DFT results

| crystal | space group | case | functional | result |
|---|---|---|---|---|
| C4Cr4Y | #87 | - | vdW-DF2 | density of states within about 0.2 eV of the Fermi level 0.853 states/eV per atom; spin polarisation near the Fermi level 3.46 %; largest spin moment on one atom 0.101 μB |
| MnSe | P-3m1 | -1% biaxial strain in the (0001) plane | LDA+U | largest spin moment on one atom 4.298 μB |